{"compound": "amorphous InGaZnO_x (In/Ga/Zn molar ratio 2/3/1)", "system": "O atom (bonded to 3 Ga at 1.85 to 2.00 Å), sample 4, generated by quenching, no defect introduced", "method": "HSE06 on r2SCAN geometries", "remark": "such values missed their lab check; a learned potential made the glass", "C_Q(¹⁷O) [MHz]": 6.08}
{"compound": "amorphous InGaZnO_x (In/Ga/Zn molar ratio 2/1/3)", "system": "O atom (bonded to 2 In and 2 Zn; 3.03 Å from the defect) at an O vacancy (charge 0; the missing O was bonded to 2 In and 1 Zn; nearest metals Zn at 1.3 Å, In at 2.1 Å, In at 2.2 Å, Ga at 2.9 Å and Ga at 3.0 Å)", "method": "r2SCAN", "remark": "such values missed their lab check; a learned potential made the glass", "C_Q(¹⁷O) [MHz]": 3.73, "η (EFG)": 0.40}
{"compound": "low-density a-InGaZnO4 model with ρ = 4.75 g·cm⁻³", "system": "O atom (bonded to 2 In and 1 Ga; to 2 In and 1 Zn without the defect; 2.35 Å from the defect) at an O vacancy with one H 4.3 Å away (charge +1; as H on metal; the missing O was bonded to 2 In and 1 Ga; the metals nearest to the vacant site are Ga at 1.9 Å, In at 2.4 Å, In at 2.9 Å, Zn at 3.3 Å and Zn at 4.0 Å)", "method": "r2SCAN", "remark": "such values missed their lab check; a learned potential made the glass", "C_Q(¹⁷O) [MHz]": 5.79, "η (EFG)": 0.40}
{"compound": "amorphous InGaZnO_x (In/Ga/Zn molar ratio 1/2/1)", "system": "O atom (bonded to 3 Ga at 1.83 to 2.03 Å), sample 8, generated by quenching, no defect introduced", "method": "HSE06 on r2SCAN geometries", "remark": "such values missed their lab check; a learned potential made the glass", "C_Q(¹⁷O) [MHz]": 6.02}
{"compound": "amorphous In-Zn mixed oxide with a molar In-to-Zn ratio of 1:5", "system": "O atom (bonded to 1 In and 3 Zn; 3.44 Å from the defect) at an O vacancy with one H 2.7 Å away (charge -1; as H on metal; the missing O was bonded to 4 Zn; the metals nearest to the vacant site are Zn at 1.6 Å, Zn at 1.7 Å, Zn at 1.7 Å, Zn at 2.8 Å and Zn at 3.1 Å)", "method": "r2SCAN", "remark": "such values missed their lab check; a learned potential made the glass; metals trap two of the electrons, and in HSE06 such forms are almost never as stable as charge +1", "C_Q(¹⁷O) [MHz]": 1.88, "η (EFG)": 0.29}
{"compound": "amorphous In-Ga-Zn oxide (In:Ga:Zn = 1:4:1)", "system": "O atom (bonded to 1 In and 2 Ga at 1.82 to 2.17 Å), defect-free, quenched sample 3", "method": "r2SCAN", "remark": "such values missed their lab check; a learned potential made the glass", "C_Q(¹⁷O) [MHz]": 4.34, "η (EFG)": 0.48}
{"compound": "amorphous In-Ga mixed oxide with a molar In-to-Ga ratio of 1:2", "system": "O atom (bonded to 1 In and 3 Ga; 2.51 Å from the defect) at an O vacancy (charge +2; the missing O was bonded to 2 In and 2 Ga; nearest metals In at 2.0 Å, Ga at 2.3 Å, Ga at 2.4 Å, In at 2.5 Å and In at 3.5 Å)", "method": "HSE06 on r2SCAN geometries", "remark": "such values missed their lab check; a learned potential made the glass", "C_Q(¹⁷O) [MHz]": -2.23}
{"compound": "amorphous In-Ga mixed oxide with a molar In-to-Ga ratio of 3:1", "system": "O atom (bonded to 3 In at 2.07 to 2.14 Å), sample 8, generated by quenching, no defect introduced", "method": "r2SCAN", "remark": "such values missed their lab check; a learned potential made the glass", "C_Q(¹⁷O) [MHz]": 4.04, "η (EFG)": 0.37}
{"compound": "amorphous In-Ga mixed oxide with a molar In-to-Ga ratio of 1:5", "system": "O atom (bonded to 3 Ga; 2.69 Å from the defect) at an O vacancy holding one H (charge +1; as H on metal; the missing O was bonded to 4 Ga; nearest metals Ga at 1.9 Å, Ga at 2.2 Å, Ga at 2.3 Å, Ga at 2.5 Å and Ga at 3.3 Å)", "method": "LAK on r2SCAN geometries", "remark": "such values missed their lab check; a learned potential made the glass", "C_Q(¹⁷O) [MHz]": 5.89}
{"compound": "amorphous InGaZnO_x (In/Ga/Zn molar ratio 3/2/1)", "system": "O atom (bonded to 2 In, 1 Ga and 1 Zn at 1.84 to 2.20 Å), sample 5, generated by quenching, no defect introduced", "method": "HSE06 on r2SCAN geometries", "remark": "such values missed their lab check; a learned potential made the glass", "C_Q(¹⁷O) [MHz]": 2.53}
{"compound": "amorphous In-Ga mixed oxide with a molar In-to-Ga ratio of 2:1", "system": "O atom (bonded to 1 In and 2 Ga; to 2 In and 2 Ga without the defect; 2.75 Å from the defect) at interstitial H (charge +1; as a hydroxyl; nearest metals In at 2.4 Å, In at 2.4 Å, In at 3.0 Å, Ga at 3.1 Å and Ga at 3.1 Å)", "method": "r2SCAN", "remark": "such values missed their lab check; a learned potential made the glass", "C_Q(¹⁷O) [MHz]": 4.73, "η (EFG)": 0.48}
{"compound": "amorphous Ga-Zn oxide (Ga:Zn = 2:1)", "system": "O atom (bonded to 2 Ga and 2 Zn; 3.02 Å from the defect) at an O vacancy (charge +2; the missing O was bonded to 2 Ga and 1 Zn; nearest metals Ga at 2.0 Å, Ga at 2.3 Å, Zn at 2.5 Å, Ga at 3.1 Å and Ga at 3.4 Å)", "method": "LAK on r2SCAN geometries", "remark": "such values missed their lab check; a learned potential made the glass; includes a lasting rearrangement of the glass", "C_Q(¹⁷O) [MHz]": -3.77}